Computed values

## indium zinc oxide (amorphous, 1 In per 2 Zn), O atom (bonded to 4 Zn; 3.91 Å from the defect) at interstitial H (charge -1; as a hydroxyl; nearest metals Zn at 2.2 Å, Zn at 2.2 Å, Zn at 2.6 Å, In at 2.7 Å and In at 2.9 Å)
HSE06 on r2SCAN geometries results
remark: such values missed their lab check; a learned potential made the glass; it may ionize in a larger cell; metals trap two of the electrons, and in HSE06 such forms are almost never as stable as charge +1
C_Q (e²qQ/h) of ¹⁷O: -1.99 MHz

## amorphous InGaZnO_x (In/Ga/Zn molar ratio 1/2/1), O atom (bonded to 1 In, 2 Ga and 1 Zn; 3.58 Å from the defect) at interstitial H (charge -1; as a hydroxyl; nearest metals In at 2.5 Å, Zn at 2.6 Å, In at 2.7 Å, In at 2.7 Å and Zn at 2.8 Å)
LAK on r2SCAN geometries results
remark: such values missed their lab check; a learned potential made the glass; it may ionize in a larger cell; metals trap two of the electrons, and in HSE06 such forms are almost never as stable as charge +1; includes a lasting rearrangement of the glass
C_Q (e²qQ/h) of ¹⁷O: 2.70 MHz

## amorphous InGaZnO_x (In/Ga/Zn molar ratio 1/4/1), O atom (bonded to 1 In, 1 Ga and 1 Zn; 3.03 Å from the defect) at an O vacancy (charge +2; the missing O was bonded to 3 Ga; nearest metals Ga at 1.7 Å, Ga at 2.3 Å, Ga at 2.3 Å, Ga at 3.4 Å and Ga at 3.6 Å)
HSE06 on r2SCAN geometries results
remark: such values missed their lab check; a learned potential made the glass
C_Q (e²qQ/h) of ¹⁷O: 5.12 MHz

## indium zinc oxide (amorphous, 2 In per 1 Zn), O atom (bonded to 4 In at 2.14 to 2.22 Å), melt-quench model no. 8, without defects
HSE06 on r2SCAN geometries results
remark: such values missed their lab check; a learned potential made the glass
C_Q (e²qQ/h) of ¹⁷O: 2.08 MHz

## amorphous InGaZnO_x (In/Ga/Zn molar ratio 4/2/3), O atom (bonded to 2 In and 2 Zn; 3.19 Å from the defect) at an O vacancy holding one H (charge -1; as H on metal; the missing O was bonded to 2 In and 1 Ga; nearest metals In at 1.8 Å, In at 1.8 Å, Ga at 2.1 Å, In at 3.1 Å and Ga at 3.2 Å)
LAK on r2SCAN geometries results
remark: such values missed their lab check; a learned potential made the glass; it may ionize in a larger cell; metals trap two of the electrons, and in HSE06 such forms are almost never as stable as charge +1
C_Q (e²qQ/h) of ¹⁷O: -4.13 MHz

## gallium zinc oxide (amorphous, 2 Ga per 1 Zn), O atom (bonded to 2 Ga and 1 Zn; 2.72 Å from the defect) at an O vacancy holding one H (charge +1; as H on metal; the missing O was bonded to 3 Ga; nearest metals Ga at 1.7 Å, Ga at 2.1 Å, Ga at 3.0 Å, Ga at 3.0 Å and Zn at 3.1 Å)
LAK on r2SCAN geometries results
remark: such values missed their lab check; a learned potential made the glass
C_Q (e²qQ/h) of ¹⁷O: 4.08 MHz

## amorphous In-Ga-Zn oxide (In:Ga:Zn = 2:3:1), O atom (bonded to 2 Ga and 1 Zn at 1.80 to 1.93 Å), defect-free, quenched sample 5
HSE06 on r2SCAN geometries results
remark: such values missed their lab check; a learned potential made the glass
C_Q (e²qQ/h) of ¹⁷O: 5.43 MHz

## amorphous Ga-Zn oxide (Ga:Zn = 5:1), O atom (bonded to 3 Ga; 3.75 Å from the defect) at an O vacancy (charge 0; the missing O was bonded to 3 Ga; nearest metals Ga at 1.5 Å, Ga at 1.7 Å, Ga at 2.9 Å, Ga at 3.0 Å and Zn at 3.5 Å)
DFT (r2SCAN) results
remark: such values missed their lab check; a learned potential made the glass
C_Q (e²qQ/h) of ¹⁷O: 6.32 MHz
asymmetry parameter of the nuclear quadrupole interaction: 0.32

## amorphous InGaZnO_x (In/Ga/Zn molar ratio 3/1/1), O atom (bonded to 1 In and 2 Ga; 3.31 Å from the defect) at interstitial H (charge -1; as a hydroxyl; nearest metals Ga at 2.5 Å, In at 2.6 Å, In at 2.6 Å, Ga at 2.6 Å and In at 3.1 Å)
LAK on r2SCAN geometries results
remark: such values missed their lab check; a learned potential made the glass; metals trap two of the electrons, and in HSE06 such forms are almost never as stable as charge +1
C_Q (e²qQ/h) of ¹⁷O: 4.83 MHz

## indium gallium oxide (amorphous, 2 In per 1 Ga), O atom (bonded to 3 In and 1 Ga; 2.67 Å from the defect) at interstitial H (charge -1; as H on metal; nearest metals In at 2.0 Å, In at 2.0 Å, Ga at 3.0 Å, Ga at 3.2 Å and In at 3.5 Å)
DFT (r2SCAN) results
remark: such values missed their lab check; a learned potential made the glass; usually not the lowest form at this charge; includes a lasting rearrangement of the glass
C_Q (e²qQ/h) of ¹⁷O: 4.26 MHz
asymmetry parameter of the nuclear quadrupole interaction: 0.55

## am-Ga2O3, O atom (bonded to 3 Ga at 1.83 to 1.98 Å), melt-quench model no. 6, without defects
HSE06 on r2SCAN geometries results
remark: such values missed their lab check; a learned potential made the glass
C_Q (e²qQ/h) of ¹⁷O: 5.99 MHz

## amorphous In-Ga-Zn oxide (In:Ga:Zn = 3:2:1), O atom (bonded to 2 In, 1 Ga and 1 Zn; 3.36 Å from the defect) at interstitial H (charge +1; as a hydroxyl; nearest metals Ga at 2.4 Å, Zn at 2.4 Å, Zn at 2.6 Å, In at 2.6 Å and In at 2.7 Å)
HSE06 on r2SCAN geometries results
remark: such values missed their lab check; a learned potential made the glass; the sign means little, as η is near 1
C_Q (e²qQ/h) of ¹⁷O: 3.41 MHz

## amorphous InGaZnO_x (In/Ga/Zn molar ratio 2/1/1), O atom (neighbours Ga at 1.90 Å (which has 4 O), In at 2.11 Å (5 O), In at 2.21 Å (6 O), Zn at 2.25 Å (5 O); 3.72 Å from the defect) at an O vacancy (charge 0; the missing O was bonded to 2 In, 1 Ga and 1 Zn; nearest metals Ga at 2.2 Å, Zn at 2.2 Å, In at 2.3 Å, In at 2.6 Å and In at 3.0 Å)
LAK on r2SCAN geometries results
remark: such values missed their lab check; a learned potential made the glass; includes a lasting rearrangement of the glass
C_Q (e²qQ/h) of ¹⁷O: 2.83 MHz
asymmetry parameter of the nuclear quadrupole interaction: 0.84

## indium zinc oxide (amorphous, 1 In per 3 Zn), O atom (bonded to 1 In and 3 Zn; 3.28 Å from the defect) (the lower in coupling of 2 such) at an O vacancy with one H 3.7 Å away (charge -1; as H on metal; the missing O was bonded to 4 Zn; the metals nearest to the vacant site are Zn at 1.3 Å, Zn at 1.7 Å, Zn at 1.7 Å, Zn at 2.8 Å and In at 3.3 Å)
DFT (r2SCAN) results
remark: such values missed their lab check; a learned potential made the glass; it may ionize in a larger cell; metals trap two of the electrons, and in HSE06 such forms are almost never as stable as charge +1; includes a lasting rearrangement of the glass
C_Q (e²qQ/h) of ¹⁷O: -2.87 MHz
asymmetry parameter of the nuclear quadrupole interaction: 0.66

## amorphous InGaZnO_x (In/Ga/Zn molar ratio 5/1/6), O atom (bonded to 1 Ga and 3 Zn; 3.34 Å from the defect) at an O vacancy with one H 2.7 Å away (charge -1; as H on metal; the missing O was bonded to 1 In, 1 Ga and 1 Zn; the metals nearest to the vacant site are Ga at 1.6 Å, Zn at 1.7 Å, In at 2.3 Å, Zn at 3.2 Å and Zn at 3.7 Å)
DFT (r2SCAN) results
remark: such values missed their lab check; a learned potential made the glass; it may ionize in a larger cell; metals trap two of the electrons, and in HSE06 such forms are almost never as stable as charge +1
C_Q (e²qQ/h) of ¹⁷O: -2.80 MHz
asymmetry parameter of the nuclear quadrupole interaction: 0.78

## gallium zinc oxide (amorphous, 1 Ga per 2 Zn), O atom (bonded to 1 Ga and 3 Zn; 3.22 Å from the defect) at an O vacancy (charge +2; the missing O was bonded to 1 Ga and 2 Zn; nearest metals Zn at 2.3 Å, Zn at 2.6 Å, Ga at 2.9 Å, Zn at 3.1 Å and Zn at 3.1 Å)
DFT (r2SCAN) results
remark: such values missed their lab check; a learned potential made the glass
C_Q (e²qQ/h) of ¹⁷O: -3.38 MHz
asymmetry parameter of the nuclear quadrupole interaction: 0.72